First-principles data

Task: estimate the r2SCAN+rVV10 result for GeSb2Se4 [#166].
Answer: volumetric mass density 5.85 g/cm^3, formation energy with respect to competing phases 30 meV atom⁻¹ and cohesive energy (E_coh) 3.17 eV/atom

Task: estimate the DFT-r2SCAN result for MnCo5Ga4 [P4/mmm].
Answer: volumetric mass density 8.93 g/cm^3, formation energy with respect to competing phases 13 meV atom⁻¹, cohesive energy (E_coh) 4.00 eV/atom and total DOS at the Fermi energy 0.35 per eV per atom

Q: What does r2SCAN+rVV10 give for Ga3LaSr [#63]?
A: The volumetric mass density is 5.50 g/cm^3, the formation energy with respect to competing phases is 13 meV atom⁻¹, the cohesive energy (E_coh) is 3.74 eV/atom and the total DOS at the Fermi energy is 0.52 per eV per atom.

Task: estimate the DFT-r2SCAN result for melilite-type ZnCa2Si2O7.
Answer: volumetric mass density 3.42 g/cm^3, formation energy with respect to competing phases 8 meV atom⁻¹ and cohesive energy (E_coh) 5.90 eV/atom
In the lab, it shows a density of 3.4 g/cm³ (hardystonite).

Q: What does r2SCAN+rVV10 give for Ni2TaTe3 [#11]?
A: The volumetric mass density is 8.25 g/cm^3, the formation energy with respect to competing phases is 2 meV atom⁻¹, the cohesive energy (E_coh) is 4.62 eV/atom and the total DOS at the Fermi energy is 0.38 per eV per atom.

Task: estimate the DFT-r2SCAN result for Ru2PuCa2 [#15].
Answer: volumetric mass density 7.48 g/cm^3, formation energy with respect to competing phases -13 meV atom⁻¹, cohesive energy (E_coh) 4.14 eV/atom and total DOS at the Fermi energy 0.47 per eV per atom

Task: estimate the DFT-r2SCAN result for Pd5CrAs [#123].
Answer: volumetric mass density 10.04 g/cm^3, formation energy with respect to competing phases -24 meV atom⁻¹, cohesive energy (E_coh) 4.14 eV/atom and total DOS at the Fermi energy 0.53 per eV per atom

Q: What does r2SCAN+rVV10 give for SnAg2SrS4 [#23]?
A: The volumetric mass density is 4.87 g/cm^3, the formation energy with respect to competing phases is 2 meV atom⁻¹ and the cohesive energy (E_coh) is 3.88 eV/atom.

Q: What does DFT-r2SCAN give for WScB4 [#55]?
A: The volumetric mass density is 7.61 g/cm^3, the formation energy with respect to competing phases is 117 meV atom⁻¹ and the cohesive energy (E_coh) is 6.74 eV/atom.

Task: estimate the DFT-r2SCAN result for V3AsO [#63].
Answer: volumetric mass density 6.35 g/cm^3, formation energy with respect to competing phases 172 meV atom⁻¹, cohesive energy (E_coh) 5.03 eV/atom and total DOS at the Fermi energy 0.50 per eV per atom

Task: estimate the DFT-r2SCAN result for PdN6O14 [#14].
Answer: volumetric mass density 2.41 g/cm^3, formation energy with respect to competing phases 45 meV atom⁻¹ and cohesive energy (E_coh) 3.65 eV/atom

Q: What does DFT-r2SCAN give for SrSi4O9 [#188]?
A: The volumetric mass density is 3.43 g/cm^3, the formation energy with respect to competing phases is 33 meV atom⁻¹ and the cohesive energy (E_coh) is 6.34 eV/atom.

Q: What does r2SCAN+rVV10 give for InZnGeAs3 [#8]?
A: The volumetric mass density is 5.47 g/cm^3, the formation energy with respect to competing phases is 26 meV atom⁻¹ and the cohesive energy (E_coh) is 3.17 eV/atom.

Task: estimate the r2SCAN+rVV10 result for Hg2ZnTe3 [Cc].
Answer: volumetric mass density 7.26 g/cm^3, formation energy with respect to competing phases 5 meV atom⁻¹ and cohesive energy (E_coh) 2.04 eV/atom

Q: What does r2SCAN+rVV10 give for TaSc3N4 [#194]?
A: The volumetric mass density is 7.06 g/cm^3, the formation energy with respect to competing phases is 6 meV atom⁻¹, the cohesive energy (E_coh) is 7.13 eV/atom and the total DOS at the Fermi energy is 0.06 per eV per atom.

Q: What does DFT-r2SCAN give for Sc3GeC [#221]?
A: The volumetric mass density is 4.18 g/cm^3, the formation energy with respect to competing phases is -53 meV atom⁻¹, the cohesive energy (E_coh) is 5.57 eV/atom and the total DOS at the Fermi energy is 0.47 per eV per atom.